Computed values

| compound | case | method | remark | ε∞ (E ⊥ c) | high-frequency relative permittivity ε_∞ along c |
|---|---|---|---|---|---|
| Zn-Ti co-doped wurtzite AlN with 8.33% Zn and 8.33% Ti on the cation sites | (0001) film, equibiaxial strain +2%, one SQS realization, cell contents Al40Zn4Ti4N48 | DFT (LDA) | the same calculation in r2SCAN+rVV10 missed its lab check | 5.10 | 5.56 |
| wz-GaN with a cation-site Lu concentration of 16.7% | (0001) film, equibiaxial strain +2%, one SQS realization, cell contents Ga40Lu8N48 | DFT (LDA) | the same calculation in r2SCAN+rVV10 missed its lab check | 6.12 | 6.20 |
| wurtzite GaN with Zn on 8.33% of the cation sites and Ti on 8.33% of the cation sites | stress-free, one quasi-random Ga40Zn4Ti4N48 cell | DFT-HSE06 | the same calculation in r2SCAN+rVV10 missed its lab check | 5.35 | 5.60 |
| Zn-Zr co-doped wurtzite AlN with 12.5% Zn and 12.5% Zr on the cation sites | zero stress, one Al36Zn6Zr6N48 special quasirandom structure (SQS) | DFT-r2SCAN | the same calculation in r2SCAN+rVV10 missed its lab check | 4.94 | 5.19 |
| B-doped wurtzite AlN with B on 16.7% of cation sites, confined to alternate (0001) planes | Al40B8N48 supercell, zero stress | DFT-PBEsol | the same calculation in r2SCAN+rVV10 missed its lab check | 4.73 | 4.88 |
| Be-Ti co-doped wurtzite GaN with 12.5% Be and 12.5% Ti on the cation sites | zero stress, one Ga36Be6Ti6N48 special quasirandom structure (SQS) | DFT (LDA) | the same calculation in r2SCAN+rVV10 missed its lab check | 6.21 | 6.54 |
| wurtzite Al0.75Sc0.25N with Mg on 2.08% of the cation sites and Zr on 2.08% of the cation sites | stress-free, one quasi-random Al34Sc12ZrMgN48 cell | DFT-HSE06 | the same calculation in r2SCAN+rVV10 missed its lab check | 4.66 | 4.86 |
| wurtzite Al0.75Sc0.25N co-doped with Hf on 4.17% of cation sites and C on 4.17% of anion sites | zero stress, one Al34Sc12Hf2C2N46 special quasirandom structure (SQS) | DFT-r2SCAN | the same calculation in r2SCAN+rVV10 missed its lab check | 4.98 | 5.33 |
| wz-AlN with a cation-site Lu concentration of 33.3% | (0001) film, equibiaxial strain +1%, one SQS realization, cell contents Al32Lu16N48 | r²SCAN+rVV10 | this method missed its lab check | 5.03 | 5.21 |
| wz-GaN with a cation-site In concentration of 33.3% | (0001) film, equibiaxial strain 0%, one SQS realization, cell contents Ga32In16N48 | DFT-r2SCAN | the same calculation in r2SCAN+rVV10 missed its lab check | 6.14 | 6.33 |
| wz-GaN with a cation-site Gd concentration of 16.7% | (0001) film, equibiaxial strain -1%, one SQS realization, cell contents Ga40Gd8N48 | DFT (LDA) | the same calculation in r2SCAN+rVV10 missed its lab check | 6.21 | 6.37 |
| wz-AlN with a cation-site Y concentration of 8.33% | (0001) film, equibiaxial strain +1%, one SQS realization, cell contents Al44Y4N48 | DFT-r2SCAN | the same calculation in r2SCAN+rVV10 missed its lab check | 4.46 | 4.62 |
| wurtzite AlN with Mg on 16.7% of the cation sites and Hf on 16.7% of the cation sites | (0001) film at -3% biaxial strain, one quasi-random Al32Mg8Hf8N48 cell | DFT-r2SCAN | the same calculation in r2SCAN+rVV10 missed its lab check | 4.74 | 4.97 |
| Sr-Hf co-doped wurtzite AlN with 8.33% Sr and 8.33% Hf on the cation sites | zero stress, one Al40Sr4Hf4N48 special quasirandom structure (SQS) | DFT-HSE06 | the same calculation in r2SCAN+rVV10 missed its lab check | 4.54 | 4.74 |
| Sr-Ge co-doped wurtzite AlN with 4.17% Sr and 4.17% Ge on the cation sites | zero stress, one Al44Sr2Ge2N48 special quasirandom structure (SQS) | DFT-PBEsol | the same calculation in r2SCAN+rVV10 missed its lab check | 4.75 | 4.94 |
| wurtzite-structure GaN with an overall cation-site Sc fraction of 33.3% and the dopants filling adjacent cation layers along c in turn | Ga32Sc16N48 supercell, zero stress | DFT-HSE06 | the same calculation in r2SCAN+rVV10 missed its lab check | 5.44 | 5.42 |